DFT (PBEsol) gives the band of the O-H stretch of hydrogen-bonded OH bonded to two Hf (the lower in wavenumber of 2 such; one mode per cell) at the reacting site before the step O-H* + O-MoO2Cl* → (O)2MoO2* + HCl (earlier: MoO2Cl2 binds at O-H and loses Cl as HCl) on HfO2(-111) (monoclinic, hydroxylated, terminal OH 2.3/nm², bridging OH 2.3/nm²) (cell area 1.3 nm²) (remark: other bonds also changed, which the equation doesn't show) a mean length of the stretching bonds of 1.022 Å.

r2SCAN meta-GGA predicts that a free-standing 1.75 nm thick (100) film of CoSi in P213 (32 atomic layers, both faces Co/Si-terminated and cut 0.87 Å above the next Co/Si layer, with 5.2 F atoms/nm² adsorbed in an ordered layer on the top face) (remark: not checked against measurements; magnetic here, unlike the bulk, perhaps spuriously) has an adsorption energy per F atom (against ½ F2, negative if bound, without zero-point energy) of -3.91 eV.

LAK + defect scattering theory gives a C_{i}-Vac_{Al} pair in Al6Re in Cmcm (V_Al(8g)) (remark: not checked against measurements; only the initial slope, as a whole at.% may add far less) a residual resistivity in the dilute limit (averaged over directions) of 83.7 μΩ cm per at.%.

LAK on r2SCAN geometries predicts that a Zn atom (neighbours O at 2.01, 2.06, 2.10 and 2.25 Å; H at 1.63 Å; nearest metal Zn at 3.14 Å; 1.63 Å from the defect) at an O vacancy with one H 2.1 Å away (charge -1; as H on metal; the missing O was bonded to 2 In and 2 Zn; the metals nearest to the vacant site are Zn at 1.7 Å, In at 2.0 Å, Zn at 2.3 Å, In at 2.6 Å and Zn at 2.6 Å) in amorphous oxide of In and Zn in the atomic ratio 1:3 (remark: such values missed their lab check; a learned potential made the glass; it may ionize in a larger cell; metals trap two of the electrons, and in HSE06 such forms are almost never as stable as charge +1) has a quadrupole coupling C_Q of ⁶⁷Zn of -25.1 MHz and a field-gradient asymmetry η of 0.46.

RPBE + defect scattering theory gives an O_{i}-Vac_{Zr} pair in Zr4Al3 in P6/mmm (V_Zr on the 2e site) (remark: not checked against measurements) a residual resistivity in the dilute limit (averaged over directions) of 44.2 μΩ cm per at.%.

TASK gives C on Hf's site near the interface of monoclinic HfO2(001) on amorphous SiO2 (interface 2 + 0.4 Å into m-HfO2, 7 oxygen neighbours) (remark: one site in one model; a metastable level in HSE06; includes a wider rearrangement of the stack; the same calculation in HSE06 missed its lab check) a transition level above valence band of monoclinic HfO2 (+1/0) of 0.38 eV and a transition level above valence band of monoclinic HfO2 (0/-1) of 5.21 eV.

HSE06 hybrid DFT gives a C_{Si}-S_{C} pair in 4H-SiC in P6_3mc (4H polytype, charge +1, spin 1/2, on the hexagonal site of C and the quasi-cubic site of Si, about Cs symmetry, nucleus: C with 4 Si at 1.88 to 1.90 Å, 4.38 Å from the atom with the most spin) an isotropic ¹³C hyperfine coupling a of 16.9 MHz, an axial ¹³C hyperfine coupling b (A∥ = a + 2b) of 1.49 MHz, a net spin on the atom (in its Voronoi cell) of 0.015 electrons, a net s spin on the atom (in its PAW sphere) of 0.003 electrons and a net p spin on the atom (in its PAW sphere) of 0.008 electrons.

r2SCAN + T-matrix and Boltzmann transport predicts that Al_{i} in corundum-type Ga2O3 (+3 charge state, excluding phonon scattering by free carriers, isotropic average) (remark: this method missed its lab check on dopants that give free carriers; the defect's scattering is probably a little low) has a threshold defect concentration (lowering the lattice thermal conductivity at 300 K by 10%) of 2.6e+19 cm⁻³ and a threshold defect concentration (lowering the lattice thermal conductivity at 300 K by 50%) of 4.6e+20 cm⁻³.

G0W0@r2SCAN + r2SCAN+rVV10 relaxation energies gives Ta_{i} in Bi3SbTe6 in R-3m (ordered alloy) (remark: a charge may not be stable; a lower state may be missing; spin-orbit coupling matters here, and is left out; less sure for a partly filled d or f shell; not converged with the cell's size; not checked against measurements) a transition level above valence band (+3/+2) of 0.47 eV.

r2SCAN-D4//ωB97X-D3(BJ) gives the NbCl4 + GeH3Cl abstraction channel of the gas-phase NbCl5 + GeH3 reaction (remark: the same calculation in ωB97M-V missed its lab check on transition metals' reaction enthalpies) a reaction enthalpy at 298 K of -95.1 kJ/mol.

LAK on r2SCAN+rVV10 geometries predicts that γ-InSe (R3m) doped with Zn on 2% of the In sites (3.4×10²⁰ cm⁻³) (bulk, neutral dopants in a periodic supercell, site with 3 Se and 1 In neighbors below the layer midplane (along z), pristine r2SCAN+rVV10 lattice constants, 3m site symmetry, SOC neglected) (remark: not checked against measurements; another form is close in energy, and other methods may prefer it) has a Fermi level below the valence band edge (undoped host with as many holes in jellium) of 0.237 eV.

r2SCAN meta-GGA gives an unsupported (110) film with a thickness of 0.21 nm, made of OsAl in Pm-3m (1-atom-thick layer) (remark: the relaxation wasn't fully converged; magnetic here, unlike the bulk, perhaps spuriously) a largest atomic magnetic moment of 1.59 μB, a lowest atomic magnetic moment (negative if opposed to the largest) of -0.04 μB and a net sum of the atomic magnetic moments (per 2-atom cell) of 1.55 μB.

LAK with a full core hole on r2SCAN geometries gives an O atom (neighbours Zn at 1.98 Å (which has 4 O), Zn at 2.07 Å (4 O), In at 2.14 Å (6 O), In at 2.24 Å (5 O)) in amorphous indium gallium zinc oxide with an atomic ratio of In:Ga:Zn = 1:1:2 (pristine structure from quench run 6, 1 eV line broadening, absolute energy scale set by the measured peak of ZnO) (remark: such values missed their lab check; a learned potential made the glass) an onset of the O K-edge absorption (where the cross-section reaches 0.25 Mb) of 531.57 eV, a centroid of the O K-edge absorption (over 528 to 548 eV) of 538.25 eV, a peak energy of the O K-edge absorption (1st of 4 peaks) of 533.7 eV, a peak energy of the O K-edge absorption (2nd of 4 peaks) of 536.3 eV, a peak energy of the O K-edge absorption (3rd of 4 peaks) of 544.3 eV and a peak energy of the O K-edge absorption (4th of 4 peaks) of 547.1 eV.

ωB97X-D3(BJ) predicts that an intermediate of the gas-phase ligand exchange Ir(hfac)(CO)2 + BH3 → IrH(CO)2 + BH2OC(CF3)(CHC(CF3)(O)) (singlet, with both the old and the new bonds; hfac: hexafluoroacetylacetonate) has a B-O distance (bond that the reaction forms) of 1.50 Å and a B-O Mayer bond order (bond that the reaction forms) of 0.74.

rev-vdW-DF2 predicts that the reaction HI* → H* + I* on Ru(0001) precovered with 3.1 Me-amd per nm² (1.59 nm² cell, Me-amd: N,N'-dimethylacetamidinate) (remark: this method missed its lab check on clean surfaces' barriers; any barrier to entering the layer is left out; the saddle is mainly another motion than the bond's breaking) has an energy of the transition state relative to the gas-phase reactant of -0.08 eV.

LDA on r2SCAN+rVV10 geometries predicts that a shorted thin-film capacitor of wurtzite-structured Ga0.67Sc0.33N(0001) with Hf-terminated HfN(111) as top and bottom electrodes (8-cation-layer film, minority cations ordered in zigzag chains, rocksalt HfN electrodes strained to the film lattice, monodomain) (remark: not checked against measurements; an interface reacted; sensitive to the k-mesh) has an out-of-plane electric field in the film (negative if it opposes the polarization) of -1.4 MV/cm.

r2SCAN meta-GGA gives an O vacancy near the interface of GeO2 on Ge(110) (5.2 Å into the amorphous GeO2 from interface 1, at a site bonded to 2 Ge, Fermi level at the VBM of Ge, against O2 molecules) (remark: one site in one model; a charge may be bound only by the small cell; not checked against measurements) a formation energy (charge -2) of 4.39 eV.

HSE06 on r2SCAN geometries predicts that an O atom (bonded to 2 In and 1 Ga; 2.57 Å from the defect) at interstitial H (charge -1; as a hydroxyl; nearest metals In at 2.6 Å, In at 2.7 Å, In at 2.7 Å, In at 3.0 Å and In at 3.1 Å) in amorphous indium gallium zinc oxide with an atomic ratio of In:Ga:Zn = 4:1:1 (remark: such values missed their lab check; a learned potential made the glass; it may ionize in a larger cell; metals trap two of the electrons, and in HSE06 such forms are almost never as stable as charge +1) has a quadrupole coupling C_Q of ¹⁷O of 5.42 MHz.

r2SCAN on r2SCAN+rVV10 geometries gives the reaction Y-O + HCl → Y-Cl + H-O of one molecule with one Y-O bond in amorphous Y2O3 (at one 2.23 Å bond picked as typical, with the attacked Y bonded to 6 O, and the leaving O to 4 Y at angles of 104°, 110° and 115° to the bond) (remark: the same calculation in r2SCAN+rVV10 missed its lab check on reaction energies; a learned potential made the glass; other bonds change too; the search is unsure in glasses with a metal; the molecule falls apart with no barrier; the attacked bond doesn't fully break; counted from a lower form of the glass) a reaction energy (from the free gas and the empty glass, negative if favourable) of -0.24 eV.

r2SCAN ΔSCF on r2SCAN+rVV10 geometries gives a Cl atom (in Cl3Si; bonded to Si; one of 2 alike) of reacted SiHCl3 (split into Cl3Si (on Pt) and H (on Pt)) on adsorbate-free Pt(111) (0.94 nm⁻² coverage) (remark: its lab check passed, but had no case like this; other products may be lower) a core-level Cl 2p3/2 binding energy (from the Fermi level, calibrated to one measured line) of 198.80 eV.

r2SCAN molecular dynamics predicts that the recoil ejection of TiH from the surface of initially adsorbate-free TiN(100) slab with H added at an areal density of 1.4 nm⁻² (8.95 eV of recoil energy imparted along the outward normal to the entire TiH moiety, attached via 5 Ti–N bonds with its Ti lying 1.75 Å beneath the topmost atom, 0.71 nm² simulation cell, 0 K, single run) has a force pulling the TiH back (at 8.8 fs) of 2.90 eV/Å, a force pulling the TiH back (at 19.3 fs) of 4.37 eV/Å, a force pulling the TiH back (at 29.8 fs) of 4.06 eV/Å, a force pulling the TiH back (at 43.3 fs) of 3.04 eV/Å, a force pulling the TiH back (at 62.8 fs) of 1.19 eV/Å and a force pulling the TiH back (at 88.3 fs) of 0.83 eV/Å.

r2SCAN on HSE06 geometries gives Au on a lattice site paired with an interstitial vanadium atom in Si (charge -1, spin 3/2, about C3v symmetry, nucleus: Si with 4 Si at 2.36 to 2.43 Å and 1 V at 2.72 Å, 2.72 Å from the atom with the most spin, mean of 3 alike) (remark: sensitive to the k-mesh) a net spin on the atom (in its Voronoi cell) of 0.085 electrons.

HISS gives Ag_{Si} in zinc-blende Si0.5Ge0.5 (atomically ordered alloy, net magnetization 2 μB/cell (q = +1), 1 μB/cell (q = 0)) (remark: the spin is unsure; this method missed its lab check) a transition level above valence band (+1/0) of 0.25 eV and a transition level below conduction band (+1/0) of 1.10 eV.

HSE06 hybrid DFT gives V_Ga near the Al2O3/(0001)-oriented GaN interface (Al2O3/GaN interface 1, gallium-polar (0001) orientation of the GaN, 3.4 Å into the GaN) (remark: one site in one model; the defect moves or rebonds away from this site; includes a wider rearrangement of the stack; this method missed its lab check) a transition level above valence band of GaN (+4/+3) of 0.38 eV, a transition level above valence band of GaN (+3/+2) of 1.36 eV and a transition level above valence band of GaN (+2/-3) of 1.88 eV.